First-principles data

* cubic gallium(III) arsenide (space group F-43m), P on As's site at the coherent twin boundary on (111), rotation twin, q = 0: r²SCAN (VASP) (remark: not checked against measurements) segregation energy at the site closest to the fault plane (negative = bound) 0.008 eV, minimum segregation energy among sites near the fault, negative if attractive 0.000 eV
* N<sub>2</sub>H<sub>4</sub>* → 2 NH<sub>2</sub>* on O-precovered Mo(110) (8.0 O/nm²), cell cross-section 1.12 nm^2: rev-vdW-DF2 r‡(N–N), breaking bond 1.83 angstrom, absolute value of the transition-state imaginary frequency, frozen slab 540 cm^-1, net atomic Bader charges summed over the adsorbate in the transition state -0.10 e, ZPE correction to E<sub>a</sub>,fwd -0.10 eV
* Cl-for-Al substitution at the CSL interface of NiAl(110) and WC-type TaN(0001) (Ta-terminated), 1 solute per 1.51 nm², 13:20 surface unit cell match, twist angle 16.1°, TaN strain 1.5% and -0.6%: RPBE (remark: not checked against measurements; an idealized interface, with no sites tried inside the TaN; the solute relaxes over 1 Å off that site) energy of the solute at its most stable segregation site minus that on a substitutional site in bulk NiAl -1.69 eV
* reaction Ru(MeCp)2(g) + 12 NH3(g) → Ru(s) + 12 HCN(g) + 19 H2(g): RPBE//rev-vdW-DF2 (remark: this method missed its lab check, putting depositions too far uphill) electronic energy of reaction 24.09 eV, reaction free energy at 200 °C with each gas at 1 bar 8.08 eV, reaction free energy at 300 °C with each gas at 1 bar 5.66 eV, reaction free energy at 400 °C with each gas at 1 bar 3.19 eV
* cubic copper (space group Fm-3m), adsorbed atomic Se on the (111) surface, Se* on the hcp site in the middle of the terrace (CN = 3 to terrace Cu), one adsorbate per 7.6 Å step length, non-reconstructed (332) vicinal slab, 11.7 Å terraces, close-packed B-step with a triangular microfacet: RPBE on rescaled PBEsol geometries (remark: not checked against measurements) relative energy ΔE with respect to the most favorable terrace site 0.01 eV
* the reaction Al(N(CH3)2)Br* → Al(N(CH3)2)* + Br* on Al-terminated Al3Ti(110): harmonic transition-state theory on rev-vdW-DF2 (remark: this method missed its lab check on barriers) log₁₀ of the forward rate constant k<sub>f</sub> (s⁻¹) at 200 °C 4.4, log₁₀ of the forward rate constant k<sub>f</sub> (s⁻¹) at 300 °C 6.1, log₁₀ of the forward rate constant k<sub>f</sub> (s⁻¹) at 400 °C 7.1, log10 of the reverse rate constant in s⁻¹ at 300 °C, per site at unit coverages 13.1
* Si3N4 on the polar faces of Al0.25Ga0.75N, N atom (bonded to 3 Si at 1.61 to 1.72 Å; 3.4 Å from the defect's centre; 5.6 Å into the amorphous Si3N4 from the interface at the N face (000-1) of Al0.25Ga0.75N) at an N vacancy (charge -1; 3.4 Å into the amorphous Si3N4 from the interface at the metal face (0001) of Al0.25Ga0.75N) in a stack: PBEsol ΔSCF on HSE06 geometries (remark: atoms' shifts narrowly missed their lab check; one small model of the interface; includes this model's interface dipole) N 1s binding energy shift referenced to the average in the interior of defect-free Al<sub>0.25</sub>Ga<sub>0.75</sub>N -0.44 eV, N 1s ΔBE (initial-state part, ref. mean BE inside Al<sub>0.25</sub>Ga<sub>0.75</sub>N without the defect) -1.39 eV, ΔE<sub>B</sub>(N 1s), final-state component, referred to the average line inside the Al<sub>0.25</sub>Ga<sub>0.75</sub>N in the defect-free structure 0.95 eV
* elementary step *RhCl(CO)<sub>2</sub> + *H → *Rh(CO)<sub>2</sub> + *HCl on the Si-terminated RhSi(011) surface (MnP structure, b < a < c): optB88-vdW//rev-vdW-DF2 (remark: the same calculation in rev-vdW-DF2 missed its lab check) activation energy relative to the separately adsorbed reactants 1.41 eV
* cubic rocksalt (B1) AlN doped with germanium on 6.25% of the cation sites, charge-balanced by vacancies on 2.08% of the cation sites, cell and ions relaxed to zero stress, single Al<sub>44</sub>Ge<sub>3</sub>N<sub>48</sub> SQS cell: r²SCAN+rVV10 (remark: this method missed its lab check) energy difference from the wurtzite phase, E − E<sub>wurtzite</sub> 312.1 meV per formula unit
* the gas-phase dissociative ionization e⁻ + IrH(CO)2 → IrH(CO) + CO⁺ + 2 e⁻: ωB97M-V//ωB97X-D3(BJ) (remark: not checked against measurements) reaction threshold energy from thermochemistry at 0 K 16.21 eV
* gaseous AsCl2(NHMe), name: dichloro(methylamino)arsine: B2GP-PLYP-D3(BJ)//ωB97X-D3(BJ) (remark: not checked against measurements; the ion is at best metastable) first adiabatic ionization energy 8.97 eV
* InGaZnO4 (space group P2/m), vacancy of In next to interstitial H, with its cations ordered, in its lowest form at each charge: HSE06 (remark: not checked against measurements) min eig(P<sub>ij</sub>), elastic dipole tensor, q = -2, E<sub>F</sub> − E<sub>VBM</sub> = 0 (positive for expansion) -1.9 eV, intermediate principal double-force moment of the defect (elastic dipole, positive = expansive), charge -2, Fermi level at the top of the valence band 1.0 eV, largest elastic dipole eigenvalue at charge -2, Fermi energy at the valence-band maximum (positive if the lattice expands) 3.4 eV
* Be/O co-substituted wurtzite AlN (4.17% of cation sites Be, 4.17% of anion sites O), cell and ions relaxed to zero stress, single Al<sub>46</sub>Be<sub>2</sub>N<sub>46</sub>O<sub>2</sub> SQS cell: HSE06 (remark: this method missed its lab check) theoretical band-gap energy (counting any defect levels) 5.57 eV
* monoclinic ordered Hf<sub>0.5</sub>Zr<sub>0.5</sub>O<sub>2</sub> (space group Pc), Mg<sub>Hf</sub>–H<sub>i</sub> pair, C1-symmetric defect in the -1 charge state, polar orthorhombic host with alternating hafnium and zirconium (001) planes: PBEsol at r²SCAN's lattice d(H–O) at the defect 0.987 angstrom, d(H···O) from the defect H to the closest acceptor it faces 2.046 angstrom
* Sn on Si's site in free-standing monolayer WSi2N4: HSE06 (remark: such sites, shapes and spins missed their lab check) spin magnetic moment per supercell, charge state -2 0.0 Bohr magnetons, separation between the Sn atom and its closest neighbour, N, for q = -2 2.16 angstrom, Sn Bader charge, charge state -2 1.23 e
* amorphous In-Ga-Zn oxide (In:Ga:Zn = 1:3:2), O atom (bonded to 2 Ga and 1 Zn at 1.82 to 1.92 Å), defect-free, quenched sample 3: LAK on r²SCAN geometries (remark: such values missed their lab check; a learned potential made the glass) C_Q (e²qQ/h) of ¹⁷O 4.41 MHz